Simulation summary

r2SCAN+U gives rhombohedral TiVO3 [R3c, No. 161] a magnetic moment of 0.0 μB/atom.
r2SCAN predicts that cubic AcSn3 [Fm-3m, No. 225] has a magnetic moment of 0.0 μB/atom.
r2SCANh predicts that triclinic Y2Sc2Te2Se3S2 [P-1, No. 2] has a magnetic moment of 0.0 μB/atom.
r2SCAN+rVV10 gives tetragonal zinc antimonite (ZnSb2O4) [P42/mbc, No. 135] a magnetic moment of 0.0 μB/atom.
r2SCAN+rVV10 predicts that Sr2BiI [Fd-3m] has a magnetic moment of 0.0 μB/atom.
r2SCAN predicts that SrAuIn4 [Cmcm] has a magnetic moment of 0.0 μB/atom.
r2SCAN predicts that rhombohedral Zr2Ru4SnGe [R-3m, No. 166] has a magnetic moment of 0.0 μB/atom.
r2SCAN gives orthorhombic diyttrium trisulfide (Y2S3) [Immm, No. 71] a magnetic moment of 0.0 μB/atom.